Calculated properties

second intermediate in the aqueous oxidation of the Si-As bond of SiH2(OH)-AsH2 (a cluster model of arsenic-doped silicon) by peracetic acid, 3 further explicit waters, etchant at 1 mol/L, multistep oxidation; at this point: adduct after the oxidant has split | ωB97M-V/SMD//B3LYP-D4 | Si-As Wiberg bond order (bond to the leaving group) 0.70 | intrinsic atomic orbital charge on the central Si 1.05 e | intrinsic atomic orbital charge on the leaving As 0.85 e